{"formula": "La2CrCoO6", "sg": "R-3, rhombohedral", "xc": "PBEsol+U", "mean electron mass [electron masses]": 1.69}
{"formula": "In2GaPAs2", "sg": "P3m1, trigonal", "xc": "DFT (r2SCAN)", "mean electron mass [electron masses]": 0.03}
{"formula": "LuAlB2O6", "sg": "R-3, rhombohedral", "xc": "DFT-PBEsol", "mean electron mass [electron masses]": 1.33}
{"formula": "LiZrRhSn", "sg": "F-43m, cubic", "xc": "MVS", "mean electron mass [electron masses]": 2.39}
{"formula": "MgHg2Zn3Te6", "sg": "P3m1, trigonal", "xc": "DFT-PBEsol", "mean electron mass [electron masses]": 0.04}
{"formula": "Al2C3N6", "sg": "R-3c, rhombohedral", "xc": "DFT (r2SCAN)", "mean electron mass [electron masses]": 0.95}
{"formula": "ordered Ca2MgSb1.5As0.5", "sg": "Cm, monoclinic", "xc": "WC", "mean electron mass [electron masses]": 0.28}
{"formula": "Hf3SSe5", "sg": "P31m, trigonal", "xc": "SCAN", "mean electron mass [electron masses]": 0.50}
{"formula": "SrAu2SiS3Se", "sg": "P1, triclinic", "xc": "hybrid DFT (HSE06)", "mean electron mass [electron masses]": 0.31}
{"formula": "Ba3SiSe2S2O", "sg": "Cm", "xc": "DFT-PBEsol", "remark": "doubtful: two programs disagree under PBEsol", "mean electron mass [electron masses]": 0.91}
{"formula": "Zr2TiS3Se3", "sg": "P3m1, trigonal", "xc": "r2SCAN+rVV10", "remark": "doubtful", "mean electron mass [electron masses]": 0.89}
{"formula": "ordered Cd0.6Zn0.4S0.6Se0.4", "sg": "R3m, rhombohedral", "xc": "DFT (LDA)", "mean electron mass [electron masses]": 0.09}
{"formula": "ordered W0.5Mo0.5O3", "sg": "R3m, rhombohedral", "xc": "DFT-PBEsol", "mean electron mass [electron masses]": 0.78}
{"formula": "SnPSe", "sg": "Immm, orthorhombic", "xc": "optPBE-vdW", "remark": "doubtful: the gap is so narrow that the bands may be inverted", "mean electron mass [electron masses]": 0.33}
{"formula": "ordered Cs0.75Rb1.25Te", "sg": "Pm, monoclinic", "xc": "r2SCAN+D3(BJ)", "mean electron mass [electron masses]": 0.29}
{"formula": "ordered Mg0.25Cd0.5Hg0.25Se", "sg": "I-42m, tetragonal", "xc": "GLLB-SC", "mean electron mass [electron masses]": 0.12}
{"formula": "Nb3VO10", "sg": "Pm, monoclinic", "xc": "r2SCAN+D3(BJ)", "mean electron mass [electron masses]": 2.19}
{"formula": "Bi2Sb4O8Te", "sg": "P-1, triclinic", "xc": "DFT (r2SCAN)", "mean electron mass [electron masses]": 0.66}
{"formula": "BeZnS2", "sg": "P-4m2, tetragonal", "xc": "DFT-PBEsol", "mean electron mass [electron masses]": 0.41}
{"formula": "Cd5HgS4Se2", "sg": "C2", "xc": "HSE06+D3(BJ)", "mean electron mass [electron masses]": 0.16}
{"formula": "Tl3InH4S4", "sg": "P1", "xc": "rVV10", "mean electron mass [electron masses]": 0.27}
{"formula": "YSc2InN4", "sg": "I4/mmm, tetragonal", "xc": "DFT (r2SCAN)", "mean electron mass [electron masses]": 0.36}
{"formula": "LaTlSe2", "sg": "P63/mmc, hexagonal", "xc": "DFT (r2SCAN)", "remark": "doubtful", "mean electron mass [electron masses]": 0.70}
{"formula": "Hf3S4Se2", "sg": "P31m, trigonal", "xc": "r2SCAN+D3(BJ)", "mean electron mass [electron masses]": 0.58}